Simulation summary

- CrSr$_3$N$_3$(0001) (P6$_3$/m, #176), 13.1 Å thick layer: GGA-PBE (remark: doubtful) work function 2.53 eV
- Sr3CdF8 (Pm-3m): GGA-PBEsol static permittivity 7.8
- Ti$_2$CSn MAX phase (P6$_3$/mmc, #194), neutral tin-site vacancy (VSn), 32-atom supercell, elemental reference states: GGA-PBEsol (remark: doubtful: it includes the strain energy of another functional's geometry) defect formation energy 1.88 eV
- Sc$_2$O$_3$(100) (C2/m, #12), 22.5 Å thick layer: MACE-MPA-0 (machine-learned potential) surface energy 1.04 J/m²